{"compound": "HfI₄ + TiCl₄ → HfClI₃ + TiCl₃I (gas-phase ligand exchange)", "method": "ωB97X-D3(BJ)", "Hf-I distance (reacting bond in the first reactant) [Å]": 2.64, "Hf-I Mayer bond order (reacting bond in the first reactant)": 1.26, "Hirshfeld charge on the Hf in the first reactant [e]": 0.39, "Ti-Cl distance (reacting bond in the second reactant) [Å]": 2.16, "Ti-Cl Mayer bond order (reacting bond in the second reactant)": 1.20, "Hirshfeld charge on the Ti in the second reactant [e]": 0.42}